A Zn atom (bonded to 4 O; to 3 O without the defect; 3.40 Å from the defect) at interstitial H (charge -1; as H on metal; nearest metals Zn at 1.7 Å, Zn at 1.7 Å, Zn at 1.7 Å, Zn at 3.3 Å and Zn at 3.4 Å) in In-Zn-O in the amorphous phase (In:Zn at. ratio 1:5) was studied in HSE06 on r2SCAN geometries (remark: such values missed their lab check; a learned potential made the glass; usually not the lowest form at this charge; the sign means little, as η is near 1), where its ⁶⁷Zn NQCC (C_Q) equals -13.0 MHz. A Zn atom (bonded to 4 O; 2.86 Å from the defect) at interstitial H (charge +1; as a hydroxyl; nearest metals Zn at 2.3 Å, Zn at 2.3 Å, Zn at 2.4 Å, Zn at 2.6 Å and Zn at 2.9 Å) in Ga-Zn-O in the amorphous phase (Ga:Zn at. ratio 1:5) was studied in HSE06 on r2SCAN geometries (remark: such values missed their lab check; a learned potential made the glass), where its ⁶⁷Zn NQCC (C_Q) equals -15.6 MHz. A Zn atom (bonded to 4 O; 3.21 Å from the defect) at an O vacancy holding one H (charge -1; as H on metal; the missing O was bonded to 2 In, 1 Ga and 1 Zn; nearest metals Ga at 1.8 Å, In at 2.1 Å, In at 2.2 Å, Zn at 2.2 Å and In at 3.5 Å) in amorphous indium gallium zinc oxide with an atomic ratio of In:Ga:Zn = 5:1:3 was studied in HSE06 on r2SCAN geometries (remark: such values missed their lab check; a learned potential made the glass; it may ionize in a larger cell; metals trap two of the electrons, and in HSE06 such forms are almost never as stable as charge +1; the sign means little, as η is near 1), where its ⁶⁷Zn NQCC (C_Q) equals -20.2 MHz. A Zn atom (bonded to 4 O at 1.91 to 2.09 Å) in Ga-Zn-O in the amorphous phase (Ga:Zn at. ratio 1:1) (quenched structure 3, no defects) was studied in HSE06 on r2SCAN geometries (remark: such values missed their lab check; a learned potential made the glass; the sign means little, as η is near 1), where its ⁶⁷Zn NQCC (C_Q) equals -23.8 MHz. A Zn atom (bonded to 5 O; 3.57 Å from the defect) at an O vacancy with one H 3.7 Å away (charge -1; as H on metal; the missing O was bonded to 1 Ga and 3 Zn; the metals nearest to the vacant site are Ga at 1.3 Å, Ga at 1.7 Å, Zn at 2.3 Å, Zn at 3.3 Å and Zn at 3.4 Å) in amorphous indium gallium zinc oxide with an atomic ratio of In:Ga:Zn = 1:3:6 was studied in HSE06 on r2SCAN geometries (remark: such values missed their lab check; a learned potential made the glass; metals trap two of the electrons, and in HSE06 such forms are almost never as stable as charge +1), where its ⁶⁷Zn NQCC (C_Q) equals -26.2 MHz. Within LAK on r2SCAN geometries, a Zn atom (bonded to 4 O; 3.39 Å from the defect) at interstitial H (charge -1; as H on metal; nearest metals Zn at 1.7 Å, Ga at 1.7 Å, Zn at 2.7 Å, Zn at 3.0 Å and Zn at 3.1 Å) in Ga-Zn-O in the amorphous phase (Ga:Zn at. ratio 1:2) (remark: such values missed their lab check; a learned potential made the glass; usually not the lowest form at this charge) is found to have a ⁶⁷Zn NQCC (C_Q) of 23.8 MHz. Within HSE06 on r2SCAN geometries, a Zn atom (bonded to 4 O at 1.85 to 2.06 Å) in amorphous indium gallium zinc oxide with an atomic ratio of In:Ga:Zn = 2:1:3 (quenched structure 6, no defects) (remark: such values missed their lab check; a learned potential made the glass) is found to have a ⁶⁷Zn NQCC (C_Q) of -30.1 MHz. Within r2SCAN, a Zn atom (bonded to 4 O; 3.42 Å from the defect) at an O vacancy (charge +2; the missing O was bonded to 1 Ga and 3 Zn; nearest metals Zn at 2.2 Å, Zn at 2.3 Å, Zn at 2.3 Å, Ga at 2.7 Å and Zn at 3.2 Å) in amorphous indium gallium zinc oxide with an atomic ratio of In:Ga:Zn = 1:1:2 (remark: such values missed their lab check; a learned potential made the glass) is found to have a ⁶⁷Zn NQCC (C_Q) of 21.7 MHz and an asymmetry parameter of the nuclear quadrupole interaction of 0.72. A Zn atom (bonded to 4 O at 1.91 to 2.01 Å) in Ga-Zn-O in the amorphous phase (Ga:Zn at. ratio 2:1) (quenched structure 6, no defects) was studied in r2SCAN (remark: such values missed their lab check; a learned potential made the glass), where its ⁶⁷Zn NQCC (C_Q) equals -13.0 MHz and its asymmetry parameter of the nuclear quadrupole interaction equals 0.86. Within HSE06 on r2SCAN geometries, a Zn atom (bonded to 4 O; to 5 O without the defect; 2.52 Å from the defect) at interstitial H (charge -1; as a hydroxyl; nearest metals Zn at 2.5 Å, Zn at 2.5 Å, In at 2.7 Å, Zn at 2.7 Å and Zn at 2.8 Å) in amorphous indium gallium zinc oxide with an atomic ratio of In:Ga:Zn = 1:1:4 (remark: such values missed their lab check; a learned potential made the glass; metals trap two of the electrons, and in HSE06 such forms are almost never as stable as charge +1; includes a lasting rearrangement of the glass) is found to have a ⁶⁷Zn NQCC (C_Q) of -15.9 MHz. Within LAK on r2SCAN geometries, a Zn atom (neighbours O at 1.90, 1.93 and 1.94 Å; H at 1.62 Å; nearest metal Zn at 3.05 Å; 1.62 Å from the defect) at an O vacancy holding two H (charge 0; as two H on metals; the missing O was bonded to 2 In, 1 Ga and 1 Zn; nearest metals Zn at 2.1 Å, In at 2.2 Å, Ga at 2.3 Å, In at 2.4 Å and In at 3.3 Å) in amorphous indium gallium zinc oxide with an atomic ratio of In:Ga:Zn = 1:2:1 (remark: such values missed their lab check; a learned potential made the glass) is found to have a ⁶⁷Zn NQCC (C_Q) of 13.6 MHz and an asymmetry parameter of the nuclear quadrupole interaction of 0.47. A Zn atom (bonded to 4 O; 3.35 Å from the defect) at interstitial H (charge +1; as a hydroxyl; nearest metals Ga at 2.5 Å, In at 2.6 Å, Zn at 2.7 Å, In at 2.8 Å and Ga at 2.8 Å) in amorphous In-Ga-Zn oxide (In:Ga:Zn = 2:3:1) was studied in LAK on r2SCAN geometries (remark: such values missed their lab check; a learned potential made the glass; the sign means little, as η is near 1), where its ⁶⁷Zn NQCC (C_Q) equals -11.6 MHz. Within r2SCAN, a Zn atom (bonded to 4 O at 1.91 to 2.13 Å) in amorphous In-Ga-Zn oxide (In:Ga:Zn = 2:1:2) (defect-free, quenched sample 7) (remark: such values missed their lab check; a learned potential made the glass) is found to have a ⁶⁷Zn NQCC (C_Q) of 19.4 MHz and an asymmetry parameter of the nuclear quadrupole interaction of 0.88. Within HSE06 on r2SCAN geometries, a Zn atom (bonded to 4 O; 2.33 Å from the defect) at interstitial H (charge -1; as a hydroxyl; nearest metals Zn at 2.3 Å, In at 2.4 Å, Zn at 2.5 Å, Zn at 2.6 Å and In at 3.1 Å) in In-Zn-O in the amorphous phase (In:Zn at. ratio 1:2) (remark: such values missed their lab check; a learned potential made the glass; it may ionize in a larger cell; metals trap two of the electrons, and in HSE06 such forms are almost never as stable as charge +1; includes a lasting rearrangement of the glass) is found to have a ⁶⁷Zn NQCC (C_Q) of -11.9 MHz. A Zn atom (neighbours O at 2.02, 2.05, 2.06 and 2.06 Å; H at 1.74 Å; nearest metal In at 2.99 Å; 1.74 Å from the defect) at interstitial H (charge -1; as H on metal; nearest metals Zn at 1.7 Å, In at 1.8 Å, In at 2.8 Å, In at 2.8 Å and Ga at 3.4 Å) in amorphous In-Ga-Zn oxide (In:Ga:Zn = 3:1:2) was studied in r2SCAN (remark: such values missed their lab check; a learned potential made the glass; usually not the lowest form at this charge), where its ⁶⁷Zn NQCC (C_Q) equals 12.9 MHz and its asymmetry parameter of the nuclear quadrupole interaction equals 0.82. A Zn atom (bonded to 4 O; 3.67 Å from the defect) at an O vacancy holding one H (charge +1; as H on metal; the missing O was bonded to 1 In and 2 Zn; nearest metals Zn at 1.9 Å, In at 1.9 Å, Zn at 2.4 Å, In at 3.4 Å and In at 3.5 Å) in In-Zn-O in the amorphous phase (In:Zn at. ratio 2:1) was studied in r2SCAN (remark: such values missed their lab check; a learned potential made the glass), where its ⁶⁷Zn NQCC (C_Q) equals 17.5 MHz and its asymmetry parameter of the nuclear quadrupole interaction equals 0.87. A Zn atom (bonded to 5 O at 1.93 to 2.26 Å) in amorphous In-Ga-Zn oxide (In:Ga:Zn = 2:1:1) (defect-free, quenched sample 8) was studied in HSE06 on r2SCAN geometries (remark: such values missed their lab check; a learned potential made the glass), where its ⁶⁷Zn NQCC (C_Q) equals 29.9 MHz. A Zn atom (bonded to 5 O; 3.96 Å from the defect) at an O vacancy with one H 2.3 Å away (charge -1; as H on metal; the missing O was bonded to 1 In and 3 Zn; the metals nearest to the vacant site are In at 1.5 Å, Zn at 1.7 Å, Zn at 1.9 Å, Zn at 2.4 Å and Zn at 3.4 Å) in In-Zn-O in the amorphous phase (In:Zn at. ratio 1:1) was studied in r2SCAN (remark: such values missed their lab check; a learned potential made the glass; it may ionize in a larger cell; metals trap two of the electrons, and in HSE06 such forms are almost never as stable as charge +1; the sign means little, as η is near 1), where its ⁶⁷Zn NQCC (C_Q) equals -20.0 MHz and its asymmetry parameter of the nuclear quadrupole interaction equals 0.93. Within r2SCAN, a Zn atom (bonded to 4 O; 2.90 Å from the defect) at an O vacancy (charge +2; the missing O was bonded to 3 In and 1 Zn; nearest metals In at 2.2 Å, In at 2.4 Å, Zn at 2.7 Å, In at 2.7 Å and Zn at 2.9 Å) in amorphous indium gallium zinc oxide with an atomic ratio of In:Ga:Zn = 3:1:1 (remark: such values missed their lab check; a learned potential made the glass) is found to have a ⁶⁷Zn NQCC (C_Q) of 20.3 MHz and an asymmetry parameter of the nuclear quadrupole interaction of 0.77. Within r2SCAN, a Zn atom (bonded to 4 O at 1.89 to 2.10 Å) in amorphous In-Zn oxide (In:Zn = 1:3) (defect-free, quenched sample 6) (remark: such values missed their lab check; a learned potential made the glass) is found to have a ⁶⁷Zn NQCC (C_Q) of -27.6 MHz and an asymmetry parameter of the nuclear quadrupole interaction of 0.86. Within r2SCAN, a Zn atom (bonded to 5 O; to 4 O without the defect; 3.85 Å from the defect) at interstitial H (charge -1; as H on metal; nearest metals Ga at 1.6 Å, Zn at 2.2 Å, Zn at 2.8 Å, Ga at 2.9 Å and Ga at 3.0 Å) in Ga-Zn-O in the amorphous phase (Ga:Zn at. ratio 5:1) (remark: such values missed their lab check; a learned potential made the glass; usually not the lowest form at this charge) is found to have a ⁶⁷Zn NQCC (C_Q) of -11.3 MHz and an asymmetry parameter of the nuclear quadrupole interaction of 0.79. Within HSE06 on r2SCAN geometries, a Zn atom (neighbours O at 2.08, 2.13, 2.15 and 2.15 Å; H at 1.58 Å; nearest metal Zn at 2.73 Å; 1.58 Å from the defect) at an O vacancy with one H 2.7 Å away (charge -1; as H on metal; the missing O was bonded to 1 In and 3 Zn; the metals nearest to the vacant site are In at 1.4 Å, Zn at 2.2 Å, Zn at 2.4 Å, Zn at 3.0 Å and In at 3.2 Å) in InGaZnO₄ in the amorphous phase (remark: such values missed their lab check; a learned potential made the glass; metals trap two of the electrons, and in HSE06 such forms are almost never as stable as charge +1; includes a lasting rearrangement of the glass) is found to have a ⁶⁷Zn NQCC (C_Q) of -24.6 MHz and an asymmetry parameter of the nuclear quadrupole interaction of 0.77. A Zn atom (with a share of the trapped electrons; neighbours O at 2.08, 2.11 and 2.17 Å; nearest metal Zn at 2.60 Å; 1.56 Å from the defect) at an O vacancy (charge 0; the missing O was bonded to 4 Zn; nearest metals Zn at 1.6 Å, Zn at 1.6 Å, Zn at 1.7 Å, Zn at 2.1 Å and Ga at 3.5 Å) in amorphous indium gallium zinc oxide with an atomic ratio of In:Ga:Zn = 5:1:6 was studied in LAK on r2SCAN geometries (remark: such values missed their lab check; a learned potential made the glass), where its ⁶⁷Zn NQCC (C_Q) equals 14.7 MHz and its asymmetry parameter of the nuclear quadrupole interaction equals 0.51. A Zn atom (bonded to 4 O; 3.10 Å from the defect) at interstitial H (charge +1; as a hydroxyl; nearest metals Zn at 2.4 Å, Ga at 2.5 Å, Ga at 2.5 Å, In at 2.7 Å and In at 2.8 Å) in amorphous indium gallium zinc oxide with an atomic ratio of In:Ga:Zn = 1:4:1 was studied in LAK on r2SCAN geometries (remark: such values missed their lab check; a learned potential made the glass), where its ⁶⁷Zn NQCC (C_Q) equals 22.7 MHz.